Simulation summary

| Crystal | System | Method | Remark | Initial-state In 1s binding-energy shift (relative to its element's mean in the defect-free film) [eV] | Initial-state In 1s binding-energy shift (relative to the same atom without the defect) [eV] |
|---|---|---|---|---|---|
| amorphous In-Zn mixed oxide with a molar In-to-Zn ratio of 5:1 | In atom (bonded to 6 O; 2.95 Å from the defect) at interstitial H (charge -1; as a hydroxyl; nearest metals In at 2.6 Å, In at 2.6 Å, In at 2.7 Å, Zn at 2.9 Å and In at 2.9 Å) | r2SCAN meta-GGA | not checked against measurements; a learned potential made the glass; it may ionize in a larger cell; metals trap two of the electrons, and in HSE06 such forms are almost never as stable as charge +1; includes a lasting rearrangement of the glass; without the cell's charged background, about 0.2 eV higher per unit of positive charge; with the core hole its sign may differ | -0.04 | 0.29 |
| amorphous InGaZnO_x (In/Ga/Zn molar ratio 10/1/1) | In atom (bonded to 5 O; to 6 O without the defect; 2.80 Å from the defect) at interstitial H (charge +1; as a hydroxyl; nearest metals Zn at 2.5 Å, In at 2.8 Å, In at 2.9 Å, In at 2.9 Å and In at 3.0 Å) | r2SCAN meta-GGA | not checked against measurements; a learned potential made the glass; without the cell's charged background, about 0.2 eV higher per unit of positive charge; with the core hole its sign may differ | 0.12 | 0.17 |
| amorphous In-Ga oxide (In:Ga = 2:1) | In atom (neighbours O at 2.11, 2.15, 2.19, 2.19 and 2.26 Å; H at 1.88 Å; nearest metal Ga at 3.05 Å; 1.88 Å from the defect) at an O vacancy holding one H (charge -1; as H on metal; the missing O was bonded to 4 In; nearest metals In at 2.1 Å, In at 2.2 Å, In at 2.3 Å, In at 2.4 Å and Ga at 2.7 Å) | r2SCAN meta-GGA | not checked against measurements; a learned potential made the glass; it may ionize in a larger cell; metals trap two of the electrons, and in HSE06 such forms are almost never as stable as charge +1; without the cell's charged background, about 0.2 eV higher per unit of positive charge; with the core hole its sign may differ | -0.12 | 0.17 |